Calculated properties

Crystal  System  Theory  Remark  Result
a-SiO2 with an OH site density of 4.1 sites/nm²  reaction O-H* + Ru(PhEt)(Et-chd) → O-Ru(Et-chd)(PhEt·H)* (Ru(PhEt)(Et-chd) = (1-ethyl-1,4-cyclohexadiene)(ethylbenzene)ruthenium), 1.45 nm² surface unit cell  r²SCAN+rVV10  this method missed its lab check on barriers; a lower path may exist; an approximate top, which may be no true saddle; one patch of a glass that a learned potential made; the adsorbed and transition states count from slightly different forms of the surface; the slab has a lower form  activation energy from the adsorbed state 1.25 eV
hydrogen-passivated Si(100)-2×1 surface with one hydrogen atom on each dimer atom  etch step (*Si)2(*SiH)SiF + HF(g) → (*Si)2SiF2 + *SiH2 (HF breaking the Si-Si dimer bond; doped with P; P in place of a subsurface Si, two bonds from the site), 1.18 nm² supercell  r²SCAN+rVV10  this method missed its lab check on barriers; a state is metallic, and so sensitive to the k-mesh; for very heavy doping, and the dopant's effect is uncertain by about 0.1 eV  activation barrier relative to the adsorbed reactants 1.47 eV; transition-state energy relative to the separated reactants 1.08 eV; back-reaction barrier 2.50 eV
Si0.5Ge0.5(100)-(2×1) surface, each dimer atom capped by one H  etch step (*Ge)2(*SiH)GeF + HF(g) + H2O(g) → (*Ge)2GeF2 + *SiH2 + H2O(g) (HF breaking the Ge-Si dimer bond, with H2O as the proton's relay), surface unit cell of 1.22 nm²  RPBE//r²SCAN+rVV10  r2SCAN+rVV10 missed its lab check on barriers; one random arrangement of the alloy  activation barrier relative to the adsorbed state 1.77 eV; transition-state energy relative to the separated reactants 1.35 eV; reverse reaction barrier with the products still adsorbed 1.62 eV
β-Si3N4(0001) with 6.0 OH and 6.0 NH per nm²  etch step (*N)2(*NH)Si(OH) + H2O(g) → (*N)2Si(OH)2···*NH2 (H2O adding across the Si-N back bond (to *NH), with a neighbouring group of the surface as the proton's relay), 1.50 nm² cell  HSE06-D3(BJ)//r²SCAN+rVV10  r2SCAN+rVV10 missed its lab check on barriers; the surface is metastable, as it has a lower form  activation barrier relative to the adsorbed reactants 1.89 eV; transition-state energy relative to the separated reactants 1.31 eV; back-reaction barrier 0.29 eV
a-TiO2 with an OH site density of 4.1 sites/nm²  reaction O-H* + RuO4 → O-RuO3(OH)*, 1.46 nm² surface unit cell  rev-vdW-DF2//r²SCAN+rVV10  r2SCAN+rVV10 missed its lab check on barriers; one patch of a glass that a learned potential made  activation energy from the adsorbed state 1.18 eV; transition-state energy relative to the separated reactants 0.72 eV
Ge(001)-(2×1)-H surface  reaction Ge2H6(g) + H* → GeH3* + GeH4(g) (exchange with a surface group; the molecule's Ge atom gives one of its own H atoms to the leaving group, and takes the surface's) at a surface Ge atom, surface cell area 2.56 nm²  RPBE//r²SCAN+rVV10  not checked against measurements  activation barrier relative to the adsorbed state 1.23 eV; transition-state energy relative to the separated reactants 1.61 eV; reverse activation barrier measured from the adsorbed final state 1.54 eV; overall activation energy, largest rise from any state to a later one, with desorption included 1.61 eV
bare Mo(110)  reaction PhCOOH → C7H5O2* + H* (by O-H scission; PhCOOH = benzoic acid), 1.12 nm² cell  r²SCAN+rVV10  this method missed its lab check on barriers  activation energy from the adsorbed state 0.66 eV; transition-state energy relative to the separated reactants -3.58 eV
hydroxylated monoclinic HfO2(-111), with 2.3 terminal OH and 2.3 bridging OH per nm²  reaction O-H* + AlMe2Cl → O-AlMeCl* + CH4 (first ligand exchange), 1.31 nm² surface cell  r²SCAN+rVV10  this method missed its lab check on barriers  energy barrier relative to the adsorbed reactants 0.66 eV; transition-state energy relative to the separated reactants -2.00 eV; E(TS) − E(adsorbed products) 1.64 eV
amorphous Al2O3 with 7.2 OH per nm², carrying the product of MoF6 → MoF5* + F* (with one of the surface's O pulled off it and onto the Mo in the product's settled form, so that the unit has no bond to the surface)  reaction MoOF5* + H2 → MoHOF4* + HF, 1.11 nm² surface unit cell  optB88-vdW//r²SCAN+rVV10  not checked against measurements; one patch of a glass that a learned potential made; the precursor's own reaction is doubtful; the slab has a lower form  activation energy from the adsorbed state 1.72 eV; transition-state energy relative to the separated reactants 1.60 eV; E(adsorbed products) − E(separated reactants) 0.62 eV; reaction energy to the fully separated products, referenced to the separated reactants 1.19 eV; byproduct desorption energy, E_des 0.58 eV
amorphous Ta2O5 with 4.7 OH per nm²  reaction C3H9OSi* + H2 → C3H10OSi + H* at a full inhibitor layer of (dimethylamino)trimethylsilane (bound by SiMe3(NMe2) + H* → SiC3H9* + C2H7N; 3.9 per nm²), 1.27 nm² cell  HSE06-D3(BJ)//r²SCAN+rVV10  r2SCAN+rVV10 missed its lab check on layers' densities and losses; one patch of a glass that a learned potential made; the slab has a lower form  activation energy from the adsorbed state 1.54 eV; transition-state energy relative to the separated reactants 1.46 eV; E(adsorbed products) − E(separated reactants) 1.39 eV; reaction energy to the fully separated products, referenced to the separated reactants 2.12 eV; reaction energy from the separated reactants to the separated products, with the surface annealed 1.55 eV; byproduct desorption energy, E_des 0.73 eV
clean (100) surface of TiN  reaction Ru(EtCp)2 → C14H17Ru* + H* (by C-H scission, on the surface's metal atoms; Ru(EtCp)2 = bis(ethylcyclopentadienyl)ruthenium), 1.16 nm² surface unit cell  r²SCAN+rVV10  this method missed its lab check on barriers; crowded by its periodic images; its electronic state is in doubt  activation energy from the adsorbed state 1.41 eV
amorphous Si2N2O with 1.7 NH2, 3.4 OH and 3.4 NH per nm²  etch step (*NH)2(*O)SiF + HF(g) + H2O(g) → (*NH)2SiF2 + *OH + H2O(g) (HF breaking the Si-O back bond, with H2O as the proton's relay), at the Si that starts bonded to F at 1.59, O at 1.64, N at 1.69 and N at 1.71 Å, whose 1.64 Å bond breaks, 1.18 nm² cell  RPBE//r²SCAN+rVV10  r2SCAN+rVV10 missed its lab check on barriers; a lower path may exist; its edge-sharing tetrahedra may be unusually reactive; one patch of a glass that a learned potential made; one site of one small amorphous model; the surface is metastable, as it has a lower form  activation barrier relative to the adsorbed reactants 2.20 eV; transition-state energy relative to the separated reactants 1.79 eV; E(TS) − E(adsorbed products) 2.39 eV
clean W(110)  reaction Et2S → C2H5S* + C2H5* (Et2S = diethyl sulfide), 1.13 nm² surface unit cell  r²SCAN+rVV10  this method missed its lab check on barriers  activation energy from the adsorbed state 0.78 eV; transition-state energy relative to the separated reactants -1.71 eV